Computed values

Compound & Space group & Case & Method & Remark & Result \\
\hline
pseudomorphic Ir/Hf(0001) & - & - & PBEsol & the same calculation in r2SCAN+rVV10 missed its lab check on wetting & energy change per atom on transferring metal from its unstrained bulk to monolayer 1 (negative when it wets) -0.29 eV; layer 2 addition energy per atom, relative to the equilibrium bulk metal 1.79 eV; layer 3 addition energy per atom, relative to the equilibrium bulk metal 0.74 eV; difference in surface energy between the 1 ML-covered and clean substrate, film atoms referenced to the bulk metal -0.53 J/m^2; average energy per atom to desorb the whole first monolayer as free atoms 8.66 eV; E_buried − E_overlayer per film atom, for the first monolayer under the top substrate layer -0.43 eV \\
amorphous InGaZnO_x (In/Ga/Zn molar ratio 4/2/3) & - & O atom (neighbours Ga at 1.83 Å (which has 4 O), Zn at 1.88 Å (4 O), In at 2.02 Å (5 O)), pristine, quenched model 2, 1 eV broadening, energies calibrated against the measured ZnO peak & LAK with a full core hole on r²SCAN geometries & such values missed their lab check; a learned potential made the glass & O K-edge absorption onset at a cross section of 0.25 Mb 531.98 eV; center of mass of the O K-edge XAS spectrum between 528 and 548 eV 538.78 eV; 1st peak energy in O K-XANES (of 2 peaks) 536.1 eV; position of the 2nd of 2 oxygen K-edge absorption peaks 545.0 eV \\
clean W(110) & - & reaction MoCp2H2 → MoH(C5H5)2* + H* (MoCp2H2 = bis(cyclopentadienyl)dihydridomolybdenum), 1.13 nm² supercell, gas pressure 10 Pa & transition-state theory on optB88-vdW//r²SCAN+rVV10 & r2SCAN+rVV10 missed its lab check on sticking probabilities; assumes that the H is carried off; the adsorbed molecule has a nearly broken bond & log10 of the site-normalized net reaction rate in s⁻¹ at 150 °C, with competing channels neglected 4.2; log10 of the site-normalized net reaction rate in s⁻¹ at 250 °C, with competing channels neglected 4.2; log10 of the site-normalized net reaction rate in s⁻¹ at 350 °C, with competing channels neglected 4.1; log10 of the site-normalized net reaction rate in s⁻¹ at 450 °C, with competing channels neglected 4.1 \\
one Hf atom on free-standing monolayer 1H-TaS2 with one S vacancy in the upper face & - & - & rev-vdW-DF2 & the same calculation in r2SCAN+rVV10 missed its lab check & binding energy at the global-minimum site with respect to the free atom, positive if bound 6.58 eV; penetration transition-state energy vs. free atom -4.29 eV; lowest-energy-site energy with respect to bulk hafnium -0.10 eV; E_TS for penetration vs. bulk Hf 2.19 eV; energy change from an adatom on the pristine sheet to the most stable site 0.57 eV; relative energy of the pass-through transition state (zero: adatom on pristine sheet) 2.86 eV \\
amorphous phase of InGaZnO4 (3 K/ps quench) & - & Zn atom (with a share of the trapped electrons; neighbours O at 1.97, 2.03 and 2.18 Å; nearest metal Ga at 2.44 Å; 1.89 Å from the defect) at an O vacancy holding one H (charge -1; as H on metal; the missing O was bonded to 1 In, 1 Ga and 2 Zn; nearest metals Ga at 1.7 Å, Zn at 1.9 Å, In at 2.4 Å, Zn at 2.5 Å and Ga at 3.5 Å) & r²SCAN & not checked against measurements; a learned potential made the glass; it may ionize in a larger cell; metals trap two of the electrons, and in HSE06 such forms are almost never as stable as charge +1; without the cell's charged background, about 0.2 eV higher per unit of positive charge; with the core hole its sign may differ & Zn 1s binding energy shift without final-state effects, relative to the Zn average in the defect-free film 0.18 eV; initial-state Zn 1s core-level binding energy shift relative to the same atom in the defect-free structure 0.19 eV \\
H-capped silicon (100)-(2×1) surface, one H on each atom of the dimers & - & reaction Si-H* + Si2Cl6 → Si-Cl* + SiH(SiCl3)Cl2, in-plane cell area 1.18 nm² & r²SCAN+rVV10 & - & Si–Cl separation at the saddle point for the bond that forms 2.65 Å; Si–H separation at the saddle point for the bond that forms 1.59 Å; d_TS(Si–H) of the bond cleaved in the reaction 1.68 Å; d_TS(Si–Cl) of the bond cleaved in the reaction 2.39 Å; lower bound on ν_imag of the transition state 141 1/cm; ZPE correction to the transition-state energy, relative to the separated reactants 0.00 eV \\
hydroxylated (-111) surface of monoclinic HfO2, bearing 2.3 terminal and 2.3 bridging OH groups per square nanometre & - & reaction O-H* + HfBr4 → O-HfBr3* + HBr (first ligand exchange), in-plane supercell area 1.31 nm² & HSE06-D3(BJ)//r²SCAN+rVV10 & r2SCAN+rVV10 missed its lab check on barriers; a lower path may exist; other bonds change too & activation energy from the adsorbed state 0.80 eV; transition-state energy relative to the separated reactants -2.39 eV; reverse activation energy from an intermediate 1.16 eV; overall reaction barrier, maximum energy rise from any state to a subsequent state, including product desorption 1.37 eV \\
gaseous HfCl4(SMe2) & - & name: tetrachloro(dimethyl sulfide)hafnium & ωB97M-V//ωB97X-D3(BJ) & - & energy of the relaxed cation relative to the cation at the neutral geometry -0.97 eV; energy change of the anion on relaxation from the neutral geometry -0.39 eV \\
SiH2I2/C49-TiSi2(021) (Si-terminated, a < c < b) & - & - & detailed balance with unit sticking on r²SCAN+rVV10//rev-vdW-DF2 & the same calculation in rev-vdW-DF2 missed its lab check on binding energies & log10 k_des(200 °C) in s⁻¹ 12.2; log10 k_des(300 °C) in s⁻¹ 12.9; log10 k_des(400 °C) in s⁻¹ 13.4 \\
complexation reaction [WO2(H3SiO4)(OH)(H2O)2] + H4SiO4 ⇌ [WO2(H3SiO4)2(H2O)2] + H2O in aqueous medium & - & ligand, in any protonation state: silicate & LC-ωPBE-D3(BJ)/SMD//B3LYP-D4 with no outer waters & not checked against measurements, and ωB97M-V/SMD's mean absolute error on binding constants is 8.1 log units & base-10 logarithm of the equilibrium constant at 25 °C 0.7 \\
interstitial H near the interface of pseudomorphic Si on Si0.75Ge0.25(001) & - & 8.2 Å into the Si0.75Ge0.25 from interface 1, bonded to 2 Si at charge +1, bonded to 1 Si at charge -1, Fermi level at the VBM of Si0.75Ge0.25, against H2 molecules & r²SCAN & one site in one model; not checked against measurements & formation energy for a defect charge of +1 1.19 eV; formation energy for a defect charge of 0 1.65 eV; formation energy for a defect charge of -1 1.82 eV \\
tetragonal (P42/nmc) Hf0.5Zr0.5O2 with Mg on 6.25% of the cation sites and compensating vacancies on 3.12% of the O sites & - & stress-free, one quasi-random Hf15Zr15Mg2O62 cell & LDA & not checked against measurements & tr(ε_∞)/3 5.22 \\
Al-for-Sc substitution at the CSL interface of Al3Sc(111) and WC-type TaN(0001) (Ta-terminated) & - & 1 antisite/0.87 nm², 1:4 surface-cell match, twist angle 0°, strain in TaN of -1.6% and -1.6% & PBEsol & the same calculation in r2SCAN missed its lab check; an idealized interface, with no sites tried inside the TaN; the conductor would break within itself first & Rice–Wang ΔW per antisite atom segregated to the TaN fracture surface (negative if embrittling) 0.78 eV \\
gas-phase reaction Hf(N(CH3)2)3Cp + SiH3OH → Hf(N(CH3)2)2(OSiH3)Cp + HN(CH3)2 & - & second reactant: a molecular model of a lone silanol, in its smallest model; surface modeled: silica & PW6B95-D3(BJ)//ωB97X-D3(BJ) & not checked against measurements & singlet TS enthalpy relative to isolated reactants (T = 298 K) -29.5 kJ mol⁻¹ \\
clean Ru(0001) & - & reaction WF6 → WF5* + F*, in-plane cell area 1.01 nm² & r²SCAN+rVV10 & this method missed its lab check on barriers; a higher saddle may lie on the way & activation barrier from the adsorbed state 0.03 eV; transition-state energy relative to the separated reactants -1.26 eV \\
a Ga dangling bond (backed by three N) near the interface of SiO2 on the polar faces of GaN & - & 0.7 Å into the GaN from interface 1, the Ga face, (0001), of GaN against SiO2, total charge 0, reaction: Ga-H + H′2 → Ga-H′ + HH′ & r²SCAN+rVV10 + transition-state theory with a kT/h prefactor & one path at one site in one model; an end point may not be fully relaxed; more than one step, with one saddle converged; not checked against measurements & log10 of the forward rate constant (s⁻¹) from the ZPE-corrected barrier at 125 °C 4.7; log10 of the forward rate constant (s⁻¹) from the ZPE-corrected barrier at 400 °C 8.3 \\
HfSiO4 & I41/amd & Zn on Hf's site, with the pure elements as reservoirs & rev-vdW-DF2 with HSE06 band edges & not checked against measurements & ΔH_f (E_F = E_VBM + E_g/2) 7.31 eV; ground-state defect charge for E_F − E_V = E_g/2 -2 e \\
rocksalt ZrN & - & V_N & r²SCAN & not checked against measurements & elastic dipole P, with P_ij = P δ_ij (positive for expansion of the host) 0.4 eV \\
gaseous SiCl2(OH)2⁻ & - & doublet, anion of: dichlorodihydroxysilane & ωB97X-D3(BJ) & - & Hirshfeld charge on Si 0.23 e; lowest net atomic charge on Cl from Hirshfeld population analysis -0.46 e; most positive Hirshfeld charge on a single Cl atom -0.30 e; charge on each hydroxyl ligand (Hirshfeld) -0.23 e; net Hirshfeld spin population at the Si site 0.62; Hirshfeld spin population ρ_spin of each Cl 0.14 \\
Al(N(CH3)2)2(CH3O) adsorbed on Al-terminated Al3Ta(110) & - & - & optB88-vdW//rev-vdW-DF2 & the same calculation in rev-vdW-DF2 missed its lab check on binding energies & harmonic Gibbs free energy of adsorption at 10 Pa and 200 °C -1.71 eV; harmonic Gibbs free energy of adsorption at 10 Pa and 300 °C -1.36 eV; harmonic Gibbs free energy of adsorption at 10 Pa and 400 °C -1.01 eV \\
2H-MoS2 & P63/mmc & interstitial W, with the pure elements as reservoirs & rev-vdW-DF2 with HSE06 band edges & a lower state may be missing; not checked against measurements & ΔH_f (E_F = E_VBM + E_g/2) 5.04 eV; ground-state defect charge for E_F − E_V = E_g/2 1 e \\
O2 surface species on a Mo3Si(110) slab with silicon termination & - & - & rev-vdW-DF2 & this method missed its lab check on binding energies & harmonic Gibbs free energy of adsorption at 10 Pa and 200 °C -1.30 eV; harmonic Gibbs free energy of adsorption at 10 Pa and 300 °C -1.06 eV; harmonic Gibbs free energy of adsorption at 10 Pa and 400 °C -0.81 eV \\
gaseous Re(NMe2)⁻ & - & sextet, anion of: (dimethylamido)rhenium & PBE0-D3(BJ)//ωB97X-D3(BJ) & - & ΔE_elec (quartet − sextet) 0.45 eV \\
gas-phase reaction BiH2(OiPr) → BiH + iPrOH & - & - & transition-state theory on ωB97M(2)//PBE0-D3(BJ) & not checked against measurements; the products need a change of spin & lg(k∞/s⁻¹) at T = 200 °C -3.2; lg(k∞/s⁻¹) at T = 300 °C -0.3; lg(k∞/s⁻¹) at T = 400 °C 1.7 \\
dissociative ionization channel Fe(allyl)(g) + e⁻ → Fe⁺(g) + allyl(g) + 2 e⁻ & - & - & CCSD(T)//ωB97X-D3(BJ) & not checked against measurements; a ground state's spin is unsure & thermodynamic energy threshold E_thr at 0 K 9.20 eV \\
clean monoclinic ZrO2(-111) surface & - & etch step *ZrCl + *O + HCl(g) → *ZrCl-Cl + *O-H (HCl splitting its H-Cl bond; once the site has reacted with 1 HCl), 1.33 nm² slab cell & rev-vdW-DF2//r²SCAN+rVV10 & not checked against measurements & ΔE_rxn (separated reactants → product) -0.63 eV \\
isolated Cu atom dissolved in bond-switching-generated amorphous SiO2 of standard density & - & charge q = +2, E_F − E_VBM = E_g/2, mean of the per-cell minimum-energy sites & r²SCAN+rVV10 on r²SCAN geometries & not checked against measurements; the glass is a bond-switching model & formation energy with μ_Cu = E(bulk Cu) 4.70 eV; incorporation energy relative to an isolated Cu atom 0.57 eV \\
dissociative ionization of gas-phase GeH2(NH3) by electron impact to give GeH(NH3)⁺ + H + 2e⁻ & - & - & B2GP-PLYP-D3(BJ)//ωB97X-D3(BJ) & not checked against measurements & thermodynamic energy threshold E_thr at 0 K 9.21 eV \\
surface reaction cyclo[CH2CH2CH2CH2CH](ads) → cyclo[CH2CH2CH2CHCH](ads) + H(ads) on CoAl(110) with mixed Al/Co termination & - & - & rev-vdW-DF2 & not checked against measurements & reaction energy E_rxn, non-interacting separate adsorbates -0.86 eV \\
cubic diamond (C) & - & Li_C, neutral charge state, spin magnetic moment 3 μ_B & r²SCAN & - & Li displacement from the ideal lattice site 0.10 Å \\
atomically smooth, adsorbate-free PdSi(010) with the MnP structure & - & surface cell area 137 Å² & LAK + Boltzmann transport & the same calculation in r2SCAN missed its lab check on pure metals & drift-momentum loss fraction 1 − p on electron scattering (specular = 0) 0.487; one surface's contribution to (ρ − ρ_0)d in a thick film, averaged over all current directions 11.03 μΩ cm nm; resistivity size-effect coefficient per surface, Δρ × t, thick-film limit, transport along [100] 8.53 μΩ cm nm; resistivity size-effect coefficient per surface, Δρ × t, thick-film limit, transport along [001] 13.54 μΩ cm nm; non-specularity 1 − p of electron scattering, unrelaxed geometry (0 if specular) 0.468; slope of film resistivity versus inverse thickness per surface, thick-film limit, if surface scattering were fully diffuse 22.65 μΩ cm nm \\
InF3(01-12) & - & reaction In* + 3 F* + 3 Hhfac(g) → In vacancy + In(hfac)3(g) + 3 HF(g) at a top In atom (originally bonded to 6 F), 1.17 nm² slab cell & HSE06-D3(BJ)//r²SCAN+rVV10 & r2SCAN+rVV10 missed its lab check on which materials etch & ΔE_rxn per atom removed (overall reaction) 2.96 eV \\